HfO2 (polar orthorhombic, No. 29) doped with In and Ta on 3.12% and 3.12% of the cation sites respectively, 0 GPa, one Hf30InTaO64 quasirandom supercell, spatially uniform +P to −P switching, tetragonal pathway / r2SCAN+rVV10 (remark: this method missed its lab check; real films switch at far lower fields) / Ec (intrinsic, max. path slope, forward) 17.8 MV/cm / intrinsic coercive field from max. dE/dP along the path, backward switching 19.6 MV/cm